Simulation summary

| Formula | Symmetry | Case | Method | Remark | Result | experiment |
|---|---|---|---|---|---|---|
| Mo$_2$V$_2$SeTe$_7$ | P3m1 | neutral vacant Mo site (site 1 of 2), calculated in a cell of 36 atoms | r²SCAN+rVV10 | - | density of states within about 0.4 eV of the Fermi level 0.417 states/eV per atom; spin polarisation near the Fermi level 27.94 %; net spin moment of the cell 8.774 μB; largest spin moment on one atom 1.196 μB | - |
| Nb-In-Sn compound Nb$_6$InSn | Pm$\bar{3}$ | Al replacing Sn, sublattice concentration 1/4 | PBEsol | doubtful: the average over energy may be far from the value at the Fermi level itself, and can even change the other way | density of states within about 0.4 eV of the Fermi level 1.219 states/eV per atom | - |
| Y6GaC2Pb | P4/mmm | - | PBE | - | density of states within about 0.4 eV of the Fermi level 0.291 states/eV per atom | - |
| Ti$_4$C$_3$N | Pm$\bar{3}$m | Cl replacing C, sublattice concentration 1/12 | vdW-DF | - | density of states within about 0.4 eV of the Fermi level 0.280 states/eV per atom | - |
| NbWHf₂O₈ | No. 6 | - | r²SCAN+rVV10 | - | density of states within about 0.4 eV of the Fermi level 0.360 states/eV per atom | - |
| Si$_4$CGe$_3$ | R3m | Al replacing Si (site 1 of 4), with 6.25% aluminum | r2SCAN | - | density of states within about 0.4 eV of the Fermi level 0.111 states/eV per atom | - |
| manganese boride (MnB$_2$) | P6/mmm | neutral H interstitial, calculated in a cell of 24 atoms | LDA | - | density of states within about 0.4 eV of the Fermi level 0.359 states/eV per atom; spin polarisation near the Fermi level 5.36 %; net spin moment of the cell 0.131 μB; largest spin moment on one atom 2.000 μB | - |
| molybdenum arsenide (MoAs$_2$) | C2/m | Ta replacing Mo, with 8.33% tantalum | PBEsol | - | density of states within about 0.4 eV of the Fermi level 0.400 states/eV per atom | - |
| Ni2TlS2 | I4/mmm | - | PBE | - | density of states within about 0.4 eV of the Fermi level 0.933 states/eV per atom | - |
| K2CuTiS4 | P-6m2 | F substituting for S (next to 3 Cu), 1 in 16 | PBEsol | - | density of states within about 0.4 eV of the Fermi level 0.403 states/eV per atom; net spin moment of the cell 0.001 μB; largest spin moment on one atom 0.000 μB | - |
| shandite-type Ni$_3$Sn$_2$S$_2$ | R$\bar{3}$m | - | LDA | doubtful | density of states within about 0.4 eV of the Fermi level 0.488 states/eV per atom | - |
| niobium molybdenum selenide (NbMoSe$_4$) | P$\bar{6}$m2 | neutral vacant Mo site, calculated in a cell of 24 atoms | rev-vdW-DF2 | - | density of states within about 0.4 eV of the Fermi level 0.753 states/eV per atom | - |
| Cu-Ni-Zn compound CuNi$_3$Zn$_4$ | I4/mmm | - | LDA | - | density of states within about 0.4 eV of the Fermi level 0.360 states/eV per atom | - |
| platinum nickel silicide (PtNi$_3$Si$_4$) | Pm | Au replacing Ni (site 2 of 3), with 16.7% gold | LAK | - | density of states within about 0.4 eV of the Fermi level 0.289 states/eV per atom | - |
| LaAu | Cmcm | Cu substituting for Au, under -0.5% of biaxial strain in the (001) plane, 1 in 12 | vdW-DF | - | density of states within about 0.4 eV of the Fermi level 0.849 states/eV per atom | - |
| Hf-Rh compound HfRh$_3$ | Pm$\bar{3}$m | Zr replacing Hf, sublattice concentration 1/8 | r2SCAN | - | density of states within about 0.4 eV of the Fermi level 0.800 states/eV per atom | - |
| chromium iron boride (CrFeB$_4$) | P$\bar{6}$m2 | Mn replacing Fe, sublattice concentration 1/4 | WC | - | density of states within about 0.4 eV of the Fermi level 0.461 states/eV per atom; net spin moment of the cell 0.001 μB; largest spin moment on one atom 0.000 μB | - |
| Nb$_3$CN$_2$ | P$\bar{6}$m2 | Mo replacing Nb (next to 3 C and 3 N), sublattice concentration 1/12 | PW91 | - | density of states within about 0.4 eV of the Fermi level 0.339 states/eV per atom | - |
| Mn-Fe-Co compound MnFe$_2$Co | P4mm | - | PBEsol | - | density of states within about 0.4 eV of the Fermi level 0.970 states/eV per atom; spin polarisation near the Fermi level 33.02 %; largest spin moment on one atom 2.538 μB | - |
| TaIrCo2 | P4/mmm | Ti substituting for Ta, 12.5% Ti | PBEsol | - | density of states within about 0.4 eV of the Fermi level 0.862 states/eV per atom | - |
| WMo | Cmme | under -1.6% of biaxial strain in the (001) plane ({110} on the underlying cubic axes) | r2SCAN | doubtful | density of states within about 0.4 eV of the Fermi level 0.469 states/eV per atom | - |
| Ta3Pb | Pm-3n | - | r²SCAN+rVV10 | doubtful | density of states within about 0.4 eV of the Fermi level 0.814 states/eV per atom | - |
| Li | Fm$\bar{3}$m | - | PBEsol | - | density of states within about 0.4 eV of the Fermi level 0.509 states/eV per atom; shear modulus (Hill average) 5.75 GPa; Young's modulus (Hill average) 15.14 GPa; elastic constant C11 16.31 GPa; elastic constant C12 12.41 GPa; elastic constant C44 11.40 GPa | Li (bcc, Im-3m): shear modulus 4.23 GPa, Young's modulus 11.47 GPa (83 K) |
| LuThAl6 | P-6m2 | - | r²SCAN+SOC | - | density of states within about 0.4 eV of the Fermi level 0.285 states/eV per atom | - |
| Na$_2$NBr | P$\bar{6}$m2 | C replacing N, sublattice concentration 1/8 | LDA | - | density of states within about 0.4 eV of the Fermi level 0.266 states/eV per atom | - |
| ScCu$_2$N$_2$I | P$\bar{6}$m2 | - | r2SCAN | - | density of states within about 0.4 eV of the Fermi level 0.738 states/eV per atom | - |
| Zr$_2$InC MAX phase | - | neutral B interstitial, calculated in a cell of 32 atoms | LDA | - | density of states within about 0.4 eV of the Fermi level 0.348 states/eV per atom | - |
| magnesium gallium phosphide (MgGa$_2$P$_2$) | P6$_3$/mmc | Y replacing Mg, with 25% yttrium | rSCAN | - | density of states within about 0.4 eV of the Fermi level 0.135 states/eV per atom | - |
| palladium nickel iridium silicide (Pd$_2$Ni$_3$Ir$_3$Si$_8$) | Cm | - | RPBE | - | density of states within about 0.4 eV of the Fermi level 0.262 states/eV per atom | - |
| FeSi-type AlPt | - | neutral Al-on-Pt antisite, calculated in a cell of 32 atoms | r2SCAN | - | density of states within about 0.4 eV of the Fermi level 0.163 states/eV per atom | - |
| Mo-Al compound MoAl$_5$ | R$\bar{3}$c | neutral vacant Al site (next to 9 Al and 3 Mo), calculated in a cell of 48 atoms | r2SCAN | - | density of states within about 0.4 eV of the Fermi level 0.191 states/eV per atom | - |
| hafnium zirconium carbide (Hf$_3$ZrC$_4$) | Pmmm | vanadium replacing Zr, sublattice concentration 1/4 | PBE | - | density of states within about 0.4 eV of the Fermi level 0.193 states/eV per atom | - |